First-principles data

Q: What does DFT-r2SCAN give for AgInTe2 (No. 115)?
A: The mass density is 5.831 g/cm^3, the avg. NN distance r_NN is 2.794 Å, the unit-cell edge length a is 4.550 Å, the c lattice constant is 6.574 Å and the shortest Ag nearest-neighbor distance is 2.781 Å.
In experiments on AgInTe2 (chalcopyrite, I-42d), the density is 6.12 g/cm³ (X-ray).

Q: What does DFT-r2SCAN give for Fe3Zn (No. 123)?
A: The mass density is 7.847 g/cm^3, the avg. NN distance r_NN is 2.485 Å, the unit-cell edge length a is 2.485 Å, the c lattice constant is 7.984 Å and the average Fe-site bond length (12 nearest neighbors) is 2.600 Å.

Task: estimate the DFT-r2SCAN result for ordered In0.75Al0.25Sb (No. 156).
Answer: mass density 5.288 g/cm^3, avg. NN distance r_NN 2.773 Å, unit-cell edge length a 4.553 Å, c lattice constant 15.01 Å and average Sb-site bond length (4 nearest neighbors) 2.798 Å

Q: What does DFT-r2SCAN give for HgCu3S3Te (R3m)?
A: The mass density is 6.234 g/cm^3, the avg. NN distance r_NN is 2.321 Å, the unit-cell edge length a is 3.764 Å, the c lattice constant is 40.06 Å and the average Cu-site bond length (4 nearest neighbors) is 2.291 Å.

Q: What does DFT-r2SCAN give for PtSe4Sn (No. 10)?
A: The mass density is 7.123 g/cm^3, the avg. NN distance r_NN is 2.578 Å, the unit-cell edge length a is 6.100 Å, the lattice parameter b is 3.910 Å, the c lattice constant is 6.155 Å and the angle between the a and c axes of the conventional cell is 90.61 degrees.

Q: What does DFT-r2SCAN give for AlOSr3 (No. 221)?
A: The mass density is 3.680 g/cm^3, the avg. NN distance r_NN is 2.798 Å, the unit-cell edge length a is 5.167 Å and the average Sr-site bond length (2 nearest neighbors) is 2.584 Å.

Q: What does DFT-r2SCAN give for In2O3 (No. 58)?
A: The mass density is 5.131 g/cm^3, the avg. NN distance r_NN is 2.043 Å, the unit-cell edge length a is 3.956 Å, the lattice parameter b is 11.50 Å, the c lattice constant is 3.950 Å and the average In-site bond length (4 nearest neighbors) is 2.124 Å.
When In2O3 (bcc, Ia-3) is measured, the density is 7.18 g/cm³.

Q: What does DFT-PBEsol give for La4P3Sb (Cmmm)?
A: The mass density is 5.640 g/cm^3, the avg. NN distance r_NN is 3.008 Å, the unit-cell edge length a is 8.642 Å, the lattice parameter b is 12.20 Å, the c lattice constant is 4.301 Å and the average La-site bond length (6 nearest neighbors) is 3.050 Å.